Calculated properties

[HSEsol+SOC] IrSi in P4/nmm: lowest optical phonon frequency at Γ (imaginary shown as negative) = 92.50 cm⁻¹
[r²SCAN+D3(BJ)] CaAcGaO₄ in #107: lowest optical phonon frequency at Γ (imaginary shown as negative) = 103.9 cm⁻¹, mean clamped-ion dielectric constant = 4.049, long-wavelength index of refraction (isotropic average) = 2.012, birefringence Δn (ne − no) = 0.013